Calculated properties

* tetragonal Cu2 Ru1 Ta1 (space group #139): GGA-PBEsol lowest optical phonon at the zone centre (negative if imaginary) 141.6 cm⁻¹, resistivity from phonons at 300 K (in the basal plane) 14.69 μΩ cm, resistivity from phonons at 300 K (along c) 24.37 μΩ cm, electron-phonon coupling constant λ 0.335, electrons' mean free path at 300 K 9.595 nm